Simulation summary

1. cleavage of the Sn(NH2)3–H bond in gas-phase SnH(NH2)3: B2GP-PLYP-D3(BJ)//ωB97X-D3(BJ) (remark: not checked against measurements) BDE at 0 K 2.88 eV
2. gas-phase dissociation SiH2MeCl → SiHMeCl + H: B2GP-PLYP-D3(BJ)//ωB97X-D3(BJ) (remark: not checked against measurements) BDE at 0 K 3.84 eV